Simulation summary

Formula  Symmetry  System  Functional  Result
Ni2TiHfSi8  P1, #1  neutral V(Ni) (5-fold site), 36-atom supercell  rMS-RPBEl  average DOS within approximately ±0.4 eV of the Fermi level 0.378 states/eV per atom
Cr3Cu2SbS8  R-3m, #166  Ag(Cu), 1 in every 4 substituted  r2SCAN meta-GGA  average DOS within approximately ±0.4 eV of the Fermi level 0.263 states/eV per atom; near-E_F spin polarization 28.52 %; cell spin magnetic moment 17.25 μ_B; largest local magnetic moment (spin contribution) 3.011 μ_B